{"formula": "RbCu2Sc3Te6", "sg": "No. 12", "xc": "r2SCAN+rVV10", "mean Bader charge (Rb) [e]": 0.83, "mean Bader charge (Cu) [e]": 0.13, "mean Bader charge (Sc) [e]": 1.67, "mean Bader charge (Te) [e]": -1.02}
{"formula": "SrAlTaO5", "sg": "No. 15", "xc": "DFT-r2SCAN", "mean Bader charge (Sr) [e]": 1.65, "mean Bader charge (Al) [e]": 2.56, "mean Bader charge (Ta) [e]": 3.07, "mean Bader charge (O) [e]": -1.46}
{"formula": "C8H2Ni2O6", "sg": "R3m", "xc": "r2SCAN+rVV10", "mean Bader charge (Ni) [e]": 1.35, "mean Bader charge (H) [e]": 0.10, "mean Bader charge (C) [e]": 0.57, "mean Bader charge (O) [e]": -1.24}
{"formula": "Y2PdAg", "sg": "No. 225", "xc": "DFT-r2SCAN", "mean Bader charge (Y) [e]": 1.63, "mean Bader charge (Pd) [e]": -1.84, "mean Bader charge (Ag) [e]": -1.41}
{"formula": "Pt2Bi3", "sg": "No. 167", "xc": "r2SCAN+rVV10", "mean Bader charge (Pt) [e]": -0.82, "mean Bader charge (Bi) [e]": 0.55}
{"formula": "CaLaCo4B4", "sg": "No. 123", "xc": "DFT-r2SCAN", "mean Bader charge (Ca) [e]": 1.42, "mean Bader charge (La) [e]": 1.53, "mean Bader charge (Co) [e]": -0.16, "mean Bader charge (B) [e]": -0.58}
{"formula": "Ca2Rh", "sg": "Fm-3m", "xc": "DFT-r2SCAN", "mean Bader charge (Ca) [e]": 1.21, "mean Bader charge (Rh) [e]": -2.42}
{"formula": "KEuCu2Te4", "sg": "No. 99", "xc": "r2SCAN+rVV10", "mean Bader charge (K) [e]": 0.79, "mean Bader charge (Eu) [e]": 1.39, "mean Bader charge (Cu) [e]": 0.18, "mean Bader charge (Te) [e]": -0.63}
{"formula": "Ta5Mo4Cr", "sg": "No. 123", "xc": "DFT-r2SCAN", "mean Bader charge (Ta) [e]": 0.51, "mean Bader charge (Mo) [e]": -0.58, "mean Bader charge (Cr) [e]": -0.24}
{"formula": "Nb3Co5", "sg": "No. 65", "xc": "DFT-r2SCAN", "mean Bader charge (Nb) [e]": 1.05, "mean Bader charge (Co) [e]": -0.63}
{"formula": "perovskite DyCoO3", "xc": "r2SCAN+U", "mean Bader charge (Dy) [e]": 2.20, "mean Bader charge (Co) [e]": 1.50, "mean Bader charge (O) [e]": -1.23}
{"formula": "KCO2N6", "sg": "No. 2", "xc": "DFT-r2SCAN", "mean Bader charge (K) [e]": 0.90, "mean Bader charge (C) [e]": 1.08, "mean Bader charge (O) [e]": -0.57, "mean Bader charge (N) [e]": -0.14}
{"formula": "Ba3SrMg", "sg": "No. 221", "xc": "DFT-r2SCAN", "mean Bader charge (Ba) [e]": 0.60, "mean Bader charge (Sr) [e]": 0.02, "mean Bader charge (Mg) [e]": -1.81}
{"formula": "Ba5IrAg", "sg": "C2/c", "xc": "DFT-r2SCAN", "mean Bader charge (Ba) [e]": 0.76, "mean Bader charge (Ir) [e]": -2.22, "mean Bader charge (Ag) [e]": -1.60}
{"formula": "CoSi2", "sg": "No. 64", "xc": "DFT-r2SCAN", "mean Bader charge (Co) [e]": -0.91, "mean Bader charge (Si) [e]": 0.46}
{"formula": "NASICON-type NaSn2(PO4)3", "sg": "No. 148", "xc": "DFT-r2SCAN", "mean Bader charge (Na) [e]": 0.92, "mean Bader charge (Sn) [e]": 2.79, "mean Bader charge (P) [e]": 3.92, "mean Bader charge (O) [e]": -1.52}
{"formula": "Rb2SeBr4Cl2", "sg": "No. 139", "xc": "r2SCAN+rVV10", "mean Bader charge (Rb) [e]": 0.87, "mean Bader charge (Se) [e]": 1.00, "mean Bader charge (Br) [e]": -0.43, "mean Bader charge (Cl) [e]": -0.52}
{"formula": "MgMnZn4", "sg": "No. 216", "xc": "DFT-r2SCAN", "mean Bader charge (Mg) [e]": 1.59, "mean Bader charge (Mn) [e]": 0.34, "mean Bader charge (Zn) [e]": -0.48}
{"formula": "C18H8BrCl2F3N4", "sg": "No. 2", "xc": "r2SCAN+rVV10", "mean Bader charge (C) [e]": 0.32, "mean Bader charge (H) [e]": 0.10, "mean Bader charge (N) [e]": -1.01, "mean Bader charge (Br) [e]": -0.07, "mean Bader charge (Cl) [e]": -0.20, "mean Bader charge (F) [e]": -0.68}
{"formula": "cubic Heusler Ni2MnGa", "xc": "DFT-r2SCAN", "mean Bader charge (Ni) [e]": -0.43, "mean Bader charge (Mn) [e]": 0.66, "mean Bader charge (Ga) [e]": 0.21}
{"formula": "TlIBr5", "sg": "No. 2", "xc": "r2SCAN+rVV10", "mean Bader charge (Tl) [e]": 1.09, "mean Bader charge (I) [e]": 0.55, "mean Bader charge (Br) [e]": -0.33}
{"formula": "Ca3MnO4", "sg": "No. 12", "xc": "r2SCAN+U", "mean Bader charge (Ca) [e]": 1.52, "mean Bader charge (Mn) [e]": 1.45, "mean Bader charge (O) [e]": -1.50}
{"formula": "RbNa2CuS2", "sg": "No. 139", "xc": "r2SCAN+rVV10", "mean Bader charge (Rb) [e]": 0.80, "mean Bader charge (Na) [e]": 0.83, "mean Bader charge (Cu) [e]": 0.21, "mean Bader charge (S) [e]": -1.34}
{"formula": "Ti3MnRu2", "sg": "No. 123", "xc": "DFT-r2SCAN", "mean Bader charge (Ti) [e]": 1.31, "mean Bader charge (Mn) [e]": -0.89, "mean Bader charge (Ru) [e]": -1.52}
{"formula": "IrCuSn4", "sg": "No. 141", "xc": "DFT-r2SCAN", "mean Bader charge (Ir) [e]": -1.28, "mean Bader charge (Cu) [e]": -0.40, "mean Bader charge (Sn) [e]": 0.42}
{"formula": "AuAlS2", "sg": "No. 5", "xc": "DFT-r2SCAN", "mean Bader charge (Au) [e]": 0.10, "mean Bader charge (Al) [e]": 2.34, "mean Bader charge (S) [e]": -1.22}
{"formula": "FePd4Ag", "sg": "No. 47", "xc": "DFT-r2SCAN", "mean Bader charge (Fe) [e]": 0.77, "mean Bader charge (Pd) [e]": -0.22, "mean Bader charge (Ag) [e]": 0.12}
{"formula": "AgHfCl6", "sg": "No. 12", "xc": "r2SCAN+rVV10", "mean Bader charge (Ag) [e]": 0.83, "mean Bader charge (Hf) [e]": 2.49, "mean Bader charge (Cl) [e]": -0.55}
{"formula": "NbFe2Pd6", "sg": "C2/m", "xc": "DFT-r2SCAN", "mean Bader charge (Nb) [e]": 1.44, "mean Bader charge (Fe) [e]": 0.65, "mean Bader charge (Pd) [e]": -0.45}
{"formula": "Ba3Zn4Al2", "sg": "No. 12", "xc": "DFT-r2SCAN", "mean Bader charge (Ba) [e]": 1.11, "mean Bader charge (Zn) [e]": -0.94, "mean Bader charge (Al) [e]": 0.22}
{"formula": "Rb2Pd2US4", "sg": "C2/m", "xc": "DFT-r2SCAN", "mean Bader charge (Rb) [e]": 0.80, "mean Bader charge (Pd) [e]": 0.09, "mean Bader charge (U) [e]": 2.08, "mean Bader charge (S) [e]": -0.97}
{"formula": "La2Hf2O5Te2", "sg": "No. 139", "xc": "r2SCAN+rVV10", "mean Bader charge (La) [e]": 1.87, "mean Bader charge (Hf) [e]": 2.65, "mean Bader charge (O) [e]": -1.37, "mean Bader charge (Te) [e]": -1.10}